Calculated properties

Calculations on PbB2ZrS3O3 in P1, triclinic with SevenNet-l3i5 (machine-learned potential) yield a bulk modulus K of 30 GPa. Calculations on GaPd8 in I4/mmm, tetragonal with DFT (PBEsol) yield a bulk modulus K of 199 GPa. Calculations on Mo3IrAgAl3 in P3m1 with PET-OMAD-S (machine-learned potential) yield a bulk modulus K of 162 GPa. Calculations on AlCuPdIr in F-43m, cubic with hybrid DFT (HSE06) yield a bulk modulus K of 208 GPa. Calculations on AlNbTi in P63/mmc, hexagonal with rev-vdW-DF2 yield a bulk modulus K of 140 GPa. Calculations on ordered MgAl0.5Ga1.5O4 in R-3m, rhombohedral with MACE-MPA-0+D3(BJ) (machine-learned potential) yield a bulk modulus K of 173 GPa. Calculations on In2Au4La in I4/mmm, tetragonal with DFT (PBEsol) yield a bulk modulus K of 110 GPa. Calculations on Ga3Y6In2Si in I4mm, tetragonal with SevenNet-l3i5 (machine-learned potential) yield a bulk modulus K of 65 GPa.